First-principles data

We ran DFT-HSE06 on Na2TeF6 [P-31m] and found that its mean atomic volume is 14.8 Å^3/atom.